Simulation summary

[r2SCAN+rVV10] OH-terminated α-cristobalite SiO2(101) with 4.9 OH nm⁻² as single silanols, reaction O-As(NMe2)2* + H2O → O-As(NMe2)(OH)* + HNMe2 (co-reactant's ligand exchange; following O-H* + As(NMe2)3 → O-As(NMe2)2* + HNMe2; the grafted As is bonded to one O of the surface), slab area 1.63 nm² per cell: length of the newly formed As–O bond in the product = 1.84 angstrom, length of the newly formed H–O bond in the product = 0.97 angstrom